DFT results

- Rb2PdAu2(CN)4 in P-1, No. 2: r2SCANh average volume per atom 21 Å³ per atom